{"compound": "Ta15Ba2O32(01-12) surface", "space_group": "R-3, rhombohedral", "system": "terminated by 2 O, with O beneath", "method": "DFT (r2SCAN)", "half the trace of the surface stress tensor (tensile positive) [N/m]": 1.4}